We ran SCAN on Ge2Sb3ScSe8 [C222] (remark: doubtful: it includes the strain energy of another functional's geometry) and found that its enthalpy of formation is -0.41 eV atom⁻¹.